Simulation summary

[r2SCAN+rVV10] HNMe2 adsorbed on Ge(100)-(2×1), with one OH and one H on each dimer, and every OH on the same side of the row, molecularly adsorbed at 0.78 per nm²: net Bader charge on the adsorbate = 0.07 e, vacuum level shift on adsorption = -0.32 eV
[transition-state theory on HSE06-D3(BJ)//r2SCAN+rVV10] 2×1-reconstructed Si(100) with both atoms of each dimer terminated by one Cl apiece, reaction Cl* + SiH4 → H* + SiH3Cl, 10 Pa gas pressure, 1.18 nm² cell (remark: r2SCAN+rVV10 missed its lab check on sticking probabilities): Arrhenius activation energy of the reaction from the adsorbed state (250 °C) = 1.50 eV, log10 of the rate constant of the reaction from the adsorbed state in s⁻¹ (250 °C) = -4.0, log10 of the reverse rate constant in s⁻¹ (250 °C) = -0.3, log10 of the reaction probability per collision (250 °C) = -16.6
[LAK on r2SCAN geometries] non-crystalline Ga-Zn oxide of metal composition Ga:Zn = 2:1, Ga atom (bonded to 4 O; 3.37 Å from the defect) at an O vacancy holding one H (charge +1; as H on metal; the missing O was bonded to 3 Ga; nearest metals Ga at 1.9 Å, Ga at 2.4 Å, Ga at 2.6 Å, Ga at 3.0 Å and Zn at 3.3 Å) (remark: such values missed their lab check; a learned potential made the glass; includes a lasting rearrangement of the glass): quadrupole coupling C_Q of ⁷¹Ga = 21.4 MHz
[rev-vdW-DF2] BBr3/W(110) adsorption system (remark: this method missed its lab check; some starts fell apart, so it may be short-lived): adsorption energy (negative if bound) = -0.81 eV, formation energy (against HBr(g), BH3(g) and H2(g)) = -2.90 eV
[harmonic transition-state theory on rev-vdW-DF2] the reaction NH3* + Cl* → NH2* + HCl* on Si-terminated TiSi(210) (axes b < c < a) (remark: this method missed its lab check on barriers): log10 of the backward rate constant in s⁻¹ (300 °C, per site at unit coverages) = 11.4
[r2SCAN] an extra Ir atom in amorphous WSi2, relaxed from the largest voids, mean over sites (remark: not checked against measurements; a learned potential made the glass): solution energy (against bulk Ir) = -1.60 eV
[RPBE ΔSCF on r2SCAN+rVV10 geometries] clean RuAl(110) slab, O atom (bonded to C, and to Ru of the surface; one of 3 alike) of intact adsorbed Mo(CO)6, adsorbate coverage of 1.00 per nm² (remark: not checked against measurements; at best metastable, as a reacted form is lower): core-level O 1s binding-energy shift (relative to O bonded to C in gaseous hexacarbonylmolybdenum, after adding the adsorbate-free surface's work function) = -3.94 eV
[HSE06 on r2SCAN geometries] amorphous indium gallium zinc oxide with an atomic ratio of In:Ga:Zn = 3:1:1, O atom (bonded to 3 In and 1 Ga; to 2 In and 1 Ga without the defect; 3.89 Å from the defect) at an O vacancy (charge +2; the missing O was bonded to 2 In and 2 Zn; nearest metals Zn at 2.2 Å, Zn at 2.7 Å, In at 2.9 Å, Ga at 3.1 Å and Ga at 3.1 Å) (remark: such values missed their lab check; a learned potential made the glass): quadrupole coupling C_Q of ¹⁷O = 3.20 MHz
[PBEsol ΔSCF on r2SCAN+rVV10 geometries] Al2O3 (amorphous, 7.2 surface OH per nm²), C atom (bonded to H and 2 C) of intact adsorbed acetylacetone (enol), adsorbate coverage of 0.90 per nm² (remark: one small patch, and a learned potential made the glass; the surface is metastable, as it has a lower form): core-level C 1s binding energy (from the vacuum level of the adsorbate-free surface, calibrated to one measured line) = 290.43 eV
[scalar-relativistic CCSD(T)] Ar–V pair (neutral atoms, isolated), zero of energy at infinitely separated atoms, lowest electronic state obtained (remark: not checked against measurements): interaction energy (0.5 Å apart) = 871.9 eV, interaction energy (0.6 Å apart) = 519.4 eV, interaction energy (0.7 Å apart) = 316.2 eV, interaction energy (0.8 Å apart) = 190.6 eV, interaction energy (0.9 Å apart) = 118.8 eV, interaction energy (1 Å apart) = 79.27 eV
[ωB97X-D3(BJ)] gaseous SnH3(NiPr2)⁻, doublet, anion of: (diisopropylamido)trihydridotin (remark: the ion is at best metastable): zero-point energy = 5.751 eV
[r2SCAN+rVV10] SiMe3Cl adsorbed on bare bixbyite Y2O3(111), molecularly adsorbed at 0.52 per nm² (remark: at best metastable, as a reacted form is lower in r2SCAN+rVV10): deformation energy of the surface = 0.08 eV, deformation energy of the adsorbate = 0.14 eV, interaction energy of the deformed adsorbate and surface = -1.30 eV, nonlocal dispersion term of the adsorption energy = -0.35 eV
[optB88-vdW//rev-vdW-DF2] dissociation of adsorbed AlH2 into AlH* and H* on Al-terminated Al3Ta(110) (remark: this method puts whole depositions too far uphill): reaction energy (each species adsorbed separately) = 0.63 eV
[RPBE//rev-vdW-DF2] reaction HCl* → Cl* + H* on Al-terminated θ-CuAl2(001) precovered with 9.6 Cl per nm², surface cell area 1.46 nm² (remark: the layer has a lower arrangement that the search missed; the surface itself rearranges; may include a further rebuilding of the surface; any barrier to entering the layer is left out): energy of the transition state relative to the gas-phase reactant = 0.96 eV
[r2SCAN] amorphous InGaZnO4 of low density (5.53 g/cm³), O atom (bonded to 1 Ga and 2 Zn; 3.03 Å from the defect) at an O vacancy holding one H (charge -1; as H on metal; the missing O was bonded to 1 In and 2 Zn; nearest metals Zn at 1.2 Å, In at 1.9 Å, Zn at 2.1 Å, Ga at 3.1 Å and Zn at 3.7 Å) (remark: such values missed their lab check; a learned potential made the glass; metals trap two of the electrons, and in HSE06 such forms are almost never as stable as charge +1; includes a lasting rearrangement of the glass): quadrupole coupling C_Q of ¹⁷O = 4.70 MHz, field-gradient asymmetry η = 0.40
[HSE06] vacant Ge site near the interface between a pseudomorphic Si0.5Ge0.5 layer and its Si(001) substrate, 3.5 angstroms inside the Si0.5Ge0.5 from interface 1, at a site with 2 Ge and 2 Si bonds (remark: one site in one model): net spin moment (charge state -2) = 0.00 μB, shortest distance across the vacancy, Si-Si (charge state -2) = 2.63 Å
[PBEsol] Ru segregated at the Σ5 (210)[001] symmetric tilt grain boundary in fcc Ir, Γ = 1/0.83 atoms/nm² (remark: only its sign in r2SCAN was checked against measurements; the fracture surfaces are metastable): Rice-Wang change in the work of separation per solute atom (negative if embrittling) (solute at its most stable site on either fracture surface) = -0.02 eV
[LAK on r2SCAN geometries] amorphous indium gallium zinc oxide with an atomic ratio of In:Ga:Zn = 2:1:3, O atom (bonded to 1 Ga and 3 Zn; 2.99 Å from the defect) at an O vacancy (charge 0; the missing O was bonded to 1 In, 1 Ga and 2 Zn; nearest metals Ga at 1.7 Å, In at 1.9 Å, Zn at 2.0 Å, Zn at 2.6 Å and Ga at 2.8 Å) (remark: such values missed their lab check; a learned potential made the glass; it may ionize in a larger cell; the sign means little, as η is near 1): quadrupole coupling C_Q of ¹⁷O = 1.71 MHz
[a mean-field microkinetic model on optB88-vdW//rev-vdW-DF2 (worse than guessing on published processes)] Mo3Si thermal ALD with alternating Mo(CO)6 and SiH3CH3 pulses, Mo(CO)6 first, on Si-terminated Mo3Si(110), doses: 10 Pa for 2 s then 100 Pa for 10 s, with 5 s purges (remark: this model missed its lab check; growth from the precursor alone may be false; the model has no sink for the precursor's carbon, so any that stays limits growth; saturation is unsure, as dense layers rebuild the surface; no growth of Mo3Si, with solid C favoured; that may be false, as this functional puts deposition too far uphill): net Mo growth per cycle (300 °C) = 0.00 atoms/nm², net Si growth per cycle (300 °C) = 0.00 atoms/nm², net Mo growth per cycle (400 °C) = 0.00 atoms/nm², net Si growth per cycle (400 °C) = 0.00 atoms/nm²
[scalar-relativistic r2SCAN] an isolated pair of neutral V and Os atoms, lowest electronic state found, positive if the Os end is positive: dipole moment (1.3 Å apart) = -0.19 D, dipole moment (1.4 Å apart) = -0.69 D, dipole moment (1.5 Å apart) = -1.21 D, dipole moment (1.6 Å apart) = -1.64 D, dipole moment (1.8 Å apart) = -2.22 D
[HSE06] H interstitial at Si3N4/polar GaN interfaces, 5.4 Å into the GaN from interface 2, the N face, (000-1), of GaN against Si3N4, bonded to 1 Ga + 1 N at charge +1, bonded to 3 Ga at charge -1 (remark: one site in one model; this method missed its lab check): transition level above valence band of GaN (+1/-1) = 2.77 eV, transition level below conduction band of GaN (+1/-1) = 0.44 eV, transition level above valence band of amorphous Si3N4 (+1/-1) = 2.52 eV, transition level below conduction band of amorphous Si3N4 (+1/-1) = 1.92 eV
[rev-vdW-DF2//r2SCAN+rVV10] a-HfO2 with an OH site density of 6.7 sites/nm², reaction O-H* + Hf(OtBu)4 → O-Hf(OtBu)3* + tBuOH (Hf(OtBu)4 = tetrakis(tert-butoxo)hafnium) at a full inhibitor layer of (dimethylamino)trimethylsilane (bound by SiMe3(NMe2) + H* → SiC3H9* + C2H7N; 2.5 per nm²), 1.19 nm² supercell (remark: not checked against measurements; a surface atom is drawn up, over an unknown barrier; one patch of a glass that a learned potential made): reaction energy (from the separated reactants to the adsorbed products) = 0.41 eV, reaction energy (from the separated reactants to the separated products) = 0.74 eV
[r2SCAN on HSE06 geometries] wurtzite zinc oxide, Mg–vacancy complex (Mg_Zn–V_Zn), charge -1, spin 1/2, about Cs symmetry, nucleus: O with 3 Zn at 2.00 to 2.01 Å, with the most spin (remark: in a test radical the isotropic part was over 25% off the all-electron value): isotropic ¹⁷O hyperfine coupling a = -64.8 MHz, axial ¹⁷O hyperfine coupling b (A∥ = a + 2b) = -77.6 MHz
[ωB97M-V/C-PCM//B3LYP-D4] Ge–Ge bond scission by aqueous HF2⁻ in Ge(GeH3)(SiH3)(OH)-GeH3 (SiGe cluster model), 3 extra explicit H2O, [etchant] = 1 M, direct, adduct-free alternative to the lowest pathway found (remark: this method missed its lab check; rough, as a constrained structure stands in for a saddle; ωB97M-V's barriers for Ge and SiGe are far above those from measured etch rates): Gibbs energy barrier at 25 °C (largest rise from the reactants or any minimum reached first) = 141.1 kJ/mol
[RPBE//rev-vdW-DF2] CH3CC/Mo(111) adsorption system (remark: the same calculation in rev-vdW-DF2 missed its lab check): formation energy (against CH4(g) and H2(g)) = 3.02 eV
[B2GP-PLYP-D3(BJ)//ωB97X-D3(BJ)] electron-induced dipolar dissociation of gaseous RuO2F into O⁻ and RuOF⁺ (remark: not checked against measurements): thermochemical threshold energy at 0 K = 12.63 eV
[ωB97M-V//ωB97X-D3(BJ)] gaseous IrCl, name: iridium monochloride (remark: not a one-electron transition, so may not be a spectrum's first strong band): Ir 5d share of the orbital emptied by vertical ionization = 84 %, Cl 3p share of the orbital emptied by vertical ionization = 13 %, root-mean-square radius of the orbital emptied by vertical ionization = 1.3 Å
[PBEsol] rutile TiO2 with 2 Al for Ti and 1 O vacancy in 16 formula units, lowest arrangement found, (110) film strained 50% of the way to the lattice of MoO2, space group Cm, the ideal rutile cell's axes a ≤ b (remark: not checked against measurements; the rutile cell can't hold a distortion that may lower it; for one orientation of the dopants; undoped rutile TiO2 comes out much too soft; includes local shifts around the defects): mean polar displacement of Ti along a = 0.036 Å, mean polar displacement of Ti along b = 0.036 Å, mean polar displacement of Ti along c = 0.029 Å
[HSE06-D3(BJ)//r2SCAN+rVV10] a-SiO2 with an OH site density of 4.1 sites/nm², reaction O-H* + ZrCl4 → O-ZrCl3* + HCl at a full inhibitor layer of (dimethylamino)trimethylsilane (bound by SiMe3(NMe2) + H* → SiC3H9* + C2H7N; 2.8 per nm²), less one molecule per cell,, 1.45 nm² supercell (remark: not checked against measurements; one patch of a glass that a learned potential made; the slab has a lower form): transition-state energy (relative to the separated reactants) = -0.28 eV, activation barrier (from the adsorbed state) = 0.71 eV, shift of the transition-state energy by the inhibitor (inhibited less uninhibited surface, each at its best site) = 0.44 eV, reaction energy (from the separated reactants to the adsorbed products) = -0.59 eV, reaction energy (from the separated reactants to the separated products) = -0.16 eV
[PBEsol] wurtzite-type GaN with calcium substituted on 4.17% and titanium on 4.17% of the cation sites, zero external stress, single Ga44Ca2Ti2N48 SQS cell, lowest-lying free (unconstrained) switching path found, 48-f.u. cell (remark: not checked against measurements): switching barrier = 100.7 meV per formula unit
[RPBE//rev-vdW-DF2] CH3CH(CH3)NCHCHNC(CH2)CH3 adsorbed on Ni/Si-terminated NiSi(111) (remark: the same calculation in rev-vdW-DF2 missed its lab check on binding energies): harmonic free energy of adsorption at 10 Pa (200 °C) = -0.42 eV, harmonic free energy of adsorption at 10 Pa (300 °C) = -0.07 eV, harmonic free energy of adsorption at 10 Pa (400 °C) = 0.27 eV
[r2SCAN] cobalt monosilicide (P2_13, #198), suspended 1 nm diameter [110]-oriented nanowire, 46 atoms/cell, cell formula Co23Si23 (remark: this method missed its lab check on elements' work functions; magnetic here, unlike the bulk, perhaps spuriously): work function = 4.57 eV